{"formula": "Sb2Se2Te", "case": "atomically thin sheet, double layer, interlayer rotation 180°, Se–Se eclipsed across the interface", "xc": "DFT (LDA)", "calculated band-gap energy [eV]": 0.28}
{"formula": "ordered In0.5Ga0.5S0.5Se0.5", "case": "atomically thin sheet, parallel bilayer, Se-on-S stacking", "xc": "HSE06@PBE", "calculated band-gap energy [eV]": 1.96}